Simulation summary

crystal & space group & system & functional & remark & result \\
\hline
BaGeAsP & I2_12_12_1 & - & LDA & doubtful: it includes the strain energy of another functional's geometry & formation energy referenced to the I-42d phases of BaGeP2 and BaGeAs2 5.889 meV per atom \\
(010)-oriented GaAlB2P4 surface & Cm & film thickness 8.7 Å & vdW-DF-cx & - & ionization potential (IP) 5.5 eV \\